Simulation summary

Calculations on a (010) slab of ordered W0.2Mo0.8 (space group #69) (film 8.9 angstroms in thickness) with GGA-PBEsol yield a work function φ of 4.75 eV.

Calculations on a sheet of SnTiSe4 with r²SCAN yield a work function φ of 5.91 eV.

Calculations on a sheet of ZrSnSe4 with GGA-PBE (remark: doubtful) yield a work function φ of 5.74 eV.

As measured, HfN (Fm-3m) has a work function of 3.7 eV. With GGA-PBEsol, we obtain for the (110) surface of rock-salt HfN (space group Fm-3m) (4.8 Å film) a work function φ of 3.70 eV.

With PW91, we obtain for a (110) slab of CoFe3 (space group #123) (film 7.9 angstroms in thickness) a work function φ of 4.60 eV.

Calculations on a (11-20) film of HfWC (approximately 8 Å thick, with Zr on the outermost Hf sites) with GGA-PBEsol yield a work function φ of 3.38 eV.

Calculations on a (101) slab of L10 PdPt (film 9.0 angstroms in thickness) with r2SCAN+D3(BJ)-ATM yield a work function φ of 5.47 eV.

In the lab, InSb (F-43m) shows a work function of 4.77 eV (300 K, photoelectric emission). Calculations on a (010) slab of InSb (space group #59) (film 6.1 angstroms in thickness) with DFT-LDA yield a work function φ of 5.12 eV.